DFT results

| Compound | Symmetry | Method | Average Drude plasma frequency [eV] |
|---|---|---|---|
| Bi$_{2}$Sb (bismuth antimonide) | P$\bar{3}$m1, #164 | r2SCAN+rVV10, from the Fermi surface | 10.67 |
| Sn2Sb | R-3m | r2SCAN+rVV10, from the Fermi surface | 1.37 |
| Y2ScCS2 | P63/mmc | r2SCAN, from the Fermi surface | 2.41 |
| InGa3 | Pm-3m | r2SCAN+rVV10, from the Fermi surface | 11.20 |
| NaThSb$_{2}$ (sodium thorium antimonide) | Pbcm, #57 | r2SCAN, from the Fermi surface | 2.86 |
| CdScTe | P4/nmm | r2SCAN+rVV10, from the Fermi surface | 4.27 |
| LiAg2Sb | P63/mmc | r2SCAN, from the Fermi surface | 2.42 |
| Sc$_{3}$CCl$_{3}$ | I4$_{1}$32, #214 | r2SCAN, from the Fermi surface | 1.80 |